Simulation summary

r2SCAN run on Si (Fd-3m) with Ti on 3.12% of the Si sites (1.5×10²¹ cm⁻³), periodic array of neutral dopants, at the undoped r2SCAN lattice (remark: not checked against measurements) finished: calculated bandgap variation arising from impurity-induced lattice strain alone = 0.025 eV
r2SCAN run on amorphous In-Zn oxide (In:Zn = 1:3), O atom (bonded to 1 In and 3 Zn; 3.88 Å from the defect) at interstitial H (charge -1; as H on metal; nearest metals Zn at 1.6 Å, In at 1.9 Å, Zn at 2.4 Å, Zn at 3.1 Å and Zn at 3.4 Å) (remark: not checked against measurements; a learned potential made the glass; usually not the lowest form at this charge; without the cell's charged background, about 0.2 eV higher per unit of positive charge; with the core hole its sign may differ) finished: initial-state contribution to the O 1s binding energy shift from the average over O atoms in the defect-free film = 0.44 eV, initial-state oxygen 1s core-electron binding energy minus that of the same atom without the defect = -0.01 eV
rev-vdW-DF2 run on bare Ag(111), ordered monolayer of the phosphonic acid C11H26NO3P (R-PO(OH)2 → RPO3H* + ½ H2, R = 11-aminoundecyl), 3.97 molecules per nm², 2 per cell (remark: this kind of calculation missed its lab check; such tilts were far too large) finished: average tail tilt angle from the surface normal = 45 degrees
HISS run on ZnSe, H_{i}, net spin 1 μB at charge 0 and 0 μB at charge -1 (remark: one charge is never the lowest (negative U); one vibration describes it poorly; such values missed their lab check) finished: HR factor, q = 0, starting at the q = -1 geometry = 71, effective harmonic phonon energy of the q = 0 potential energy curve in the 0/-1 configuration coordinate diagram = 14 meV, HR factor, q = -1, starting at the q = 0 geometry = 56, effective harmonic phonon energy of the q = -1 potential energy curve in the 0/-1 configuration coordinate diagram = 19 meV, luminescence band width at 0 K for capture of an electron by the defect with charge 0 = 0.19 eV, PL FWHM (0 K, hole capture, initial charge -1) = 0.21 eV
r2SCAN+rVV10 run on Mn adatom on freestanding perfect graphene, biaxially stretched by 2%, where it lands finished: net atomic charge of Mn from Bader analysis = 0.66 e, nearest-neighbour Mn–C distance = 2.50 Å
LAK on r2SCAN geometries run on a-InGaZnO4 (low density, 4.75 g/cc), In atom (neighbours O at 2.03, 2.08, 2.09 and 2.13 Å; nearest metal Zn at 3.26 Å; 5.42 Å from the defect) at an O vacancy holding one H (charge 0; as H on metal; the missing O was bonded to 2 In, 1 Ga and 1 Zn; nearest metals In at 1.9 Å, In at 2.5 Å, Zn at 2.6 Å, Ga at 2.9 Å and Zn at 3.4 Å) (remark: a learned potential made the glass; it may ionize in a larger cell; this form is never the stable one in HSE06) finished: s contribution to the local spin moment in the PAW sphere = 0.005 electrons, on-site p spin magnetisation within the PAW radius = 0.001 electrons, net spin of d character in the atom's projector augmented-wave sphere = 0.000 electrons
r2SCAN with HSE06 band edges run on Zn4SeS3 (P-43m, #215), B_{S}, an ordered alloy (remark: a charge may not be stable; an unsure finite-size correction; the host's gap may be too narrow) finished: (5+/3+) level relative to the valence band maximum = 0.15 eV, (5+/3+) level's depth below the conduction band minimum = 2.88 eV
rev-vdW-DF2 run on reaction 3 MoO2Cl2(g) + 4 NH3(g) → Mo(s) + 2 MoOCl3(g) + 2 H2(g) + 2 N2(g) + 4 H2O(g) (remark: this method missed its lab check, putting depositions too far uphill) finished: reaction energy (electronic) = 4.04 eV, free energy change of the reaction at 200 °C, 1 bar of each gas = 1.43 eV, free energy change of the reaction at 300 °C, 1 bar of each gas = 0.99 eV, free energy change of the reaction at 400 °C, 1 bar of each gas = 0.55 eV
HSE06 run on N-incorporated SiO2 on 4H-SiC(11-20), Si atom (bonded to 4 C at 1.88 to 1.91 Å; 4.2 Å from the defect's centre; 5.3 Å into the 4H-SiC from the interface) at interstitial H (charge +1; 1.9 Å into the 4H-SiC from the interface) in a stack (remark: one small model of the interface) finished: ground-state Si partial charge from intrinsic atomic orbitals = 1.07 e
HSE06 run on AlAs, interstitial Zn diffusion, path: the lowest for long-range travel, charge +2 (remark: not checked against measurements) finished: minimum eigenvalue of ΔPij = Pij(saddle) − ⟨Pij(ground state)⟩, averaged over orientations, P being the elastic dipole tensor (positive for expansion) = -0.7 eV, intermediate principal component of the activation elastic dipole, saddle point minus orientation-averaged ground state (positive if it expands the crystal) = 0.8 eV, largest principal value of the saddle-point elastic dipole tensor relative to the orientationally averaged ground-state dipole tensor (positive for lattice expansion) = 0.8 eV
r2SCAN run on bromellite (BeO), interstitial Cr diffusion, path: the lowest for long-range travel, charge 0 (remark: the supercell may bias an open shell's anisotropy; not checked against measurements) finished: strain derivative of the migration barrier for biaxial strain in the (001) plane (tensile positive) = -247 meV/%, smallest signed change in migration barrier per unit tensile strain over all orientations, uniaxial stress along [100] = -160 meV/%, highest change in migration barrier per unit tensile strain over all orientations, uniaxial stress along [100] = 41 meV/%
RPBE + harmonic transition-state theory on rescaled r2SCAN geometries and vibrations run on OsAl (Pm-3m), I migration by the interstitial mechanism, at rest I takes a site of Al and pushes that atom out, under 1 bar each of HI and H2, as if the solution stayed dilute and no compound formed (remark: not checked against measurements; the lowest interstitial has a host atom off its site, which may take a high barrier to reach; the small cell strains the interstitial, raising its energy; the small cell strains the saddle, raising its energy; one saddle of the network is mostly a move of host atoms, with an assumed prefactor; reaching this path from the most stable site may cost more) finished: base-10 logarithm of the permeability in atoms per meter per second at 100 °C = -134.6, base-10 logarithm of the permeability in atoms per meter per second at 400 °C = -67.3, base-10 logarithm of the permeability in atoms per meter per second at 800 °C = -36.0
r2SCAN with HSE06 band edges run on Al8SbAs7 (F-43m, #216), Br_{Sb}, an ordered alloy, with the pure elements as reservoirs (remark: not checked against measurements) finished: formation energy for EF in the middle of the band gap = 0.24 eV, equilibrium charge state for a mid-gap Fermi level = 2 e
r2SCAN+rVV10//rev-vdW-DF2 run on breakdown of Hf(CH3)2 already adsorbed on Hf/N-terminated HfN(100) into Hf(CH3)* and CH3* (remark: this method puts whole depositions too far uphill) finished: reaction energy with each species adsorbed separately = 0.81 eV
ωB97X-D3(BJ) run on metathesis reaction GeCl4 + SiF4 → GeCl3F + SiClF3 in the gas phase finished: ΔS‡(298 K, 1 bar) relative to separated reactants on the singlet surface = -152.7 J/(mol K), ZPE(TS) − ΣZPE(isolated reactants) for the singlet path = 1.5 kJ/mol
r2SCAN run on monoclinic ZrO2, space group P21/c, doped with lutetium (6.25% of cation sites) and containing 1.56% compensating oxygen vacancies, clamped to the polar phase's (001) plane at 0% biaxial strain, in its own lowest orientation, one quasi-random Zr30Lu2O63 cell (remark: not checked against measurements) finished: energy referenced to the polar Pca21 film = -38.1 meV per formula unit
ωB97M-V/SMD//B3LYP-D4 run on acid hydrolysis of the Si-H bond of SiH2(GeH3)-H (a cluster model of SiGe) with H3O⁺ in aqueous solution, 3 further explicit waters, etchant at 1 mol/L, direct path with no adduct (remark: this method missed its lab check; probably too high, as the hydronium must stay beside the bond) finished: ΔE‡_elec(gas) contribution to ΔG‡ (25 °C) = 60.1 kJ/mol, contribution of implicit solvation to the free energy of activation at 25 °C = 18.0 kJ/mol, zero-point energy contribution to the Gibbs free energy of activation at 25 °C = 3.8 kJ/mol, thermal enthalpy component of the free energy barrier at 25 °C = -2.8 kJ/mol, −TΔS contribution to ΔG‡ at 25 °C = 53.6 kJ/mol
RPBE run on Fe monomer on Pt(100) (remark: the same calculation in r2SCAN+rVV10 missed its lab check on metal adatoms) finished: adatom binding energy relative to the free atom (negative = bound) = -4.712 eV
rev-vdW-DF2 run on α-cristobalite SiO2(101) slab bearing 4.9 single silanols (≡Si-OH) per square nanometer of surface, band of the symmetric Si-N stretch of N bonded to two C and Si (mixed with the Si-C stretch of CH3 bonded to Si; symmetric N-C stretch of CH3 bonded to N; one mode per cell) at the reacting site after the step O-H* + SiMe2(NMe2)2 → O-SiMe(NMe2)2* + CH4, 1.6 nm² cell (remark: the product may have lower forms) finished: avg. bond length (stretching bonds) = 1.752 Å
r2SCAN molecular dynamics run on bare Ru(0001), one impact of a neutral 25 eV F atom, incident along the normal, on a line that passes 0.77 Å from Ru at the top and 1.30 Å from Ru 2.0 Å below the top, slab at 0 K (remark: one trajectory, not a mean) finished: maximum depth d_max of F below the topmost host atom (negative above it) = -0.79 Å, smallest projectile–Ru internuclear distance during the collision = 1.27 Å, highest recoil energy among the slab's ruthenium atoms = 7.63 eV
PBEsol run on Pd2In (Pnma) (remark: not checked against measurements) finished: ballistic conductance per unit area across the (111) plane = 0.590 ×10¹⁵ S/m², average Sharvin conductance per unit area over all plane orientations = 0.584 ×10¹⁵ S/m²
TASK on r2SCAN geometries run on β-Ga2O3 (space group C2/m) doped with 3.2×10²¹ cm⁻³ Pb (8.33% substitution on the Ga sublattice), periodically repeated neutral dopants, site with 6 O neighbors and point symmetry m, r2SCAN lattice constants of the pristine host, no SOC (remark: not checked against measurements; its carriers are neither clearly free nor bound) finished: total moment μ_tot per dopant = 0.98 μ_B, site-projected magnetic moment of Pb = 0.37 μ_B, moment carried by the atoms neighbouring lead = 0.61 μ_B
HISS run on GaN, Li_{Ga}-Ge_{Ga} associate, net spin 2 μB at charge +1 and 1 μB at charge 0 (remark: from an extrapolated curve; such barriers missed their lab check, and real ones can be far lower) finished: classical thermal barrier for electron capture from the 1D configuration-coordinate model, starting charge state +1 = 1.54 eV
LAK + Boltzmann transport with a constant mean free path run on Rh4La3Ge4 (Immm, #71), r2SCAN structure, axes a < b < c (remark: the same calculation in r2SCAN missed its lab check; so anisotropic that a polycrystal's value can lie far from the mean) finished: ordinary RH (B ∥ a, B → 0, 295 K) = 9.10 ×10⁻¹⁰ m³/C, ordinary Hall coefficient for B ∥ b and ωcτ ≪ 1 at 295 K (RH < 0 for electrons) = 0.227 ×10⁻¹⁰ m³/C, low-field ordinary Hall coeff. (295 K, B ∥ c, n-type negative) = -3.78 ×10⁻¹⁰ m³/C, ordinary RH at 295 K (low-field limit, directional average, negative if electron-like) = 1.85 ×10⁻¹⁰ m³/C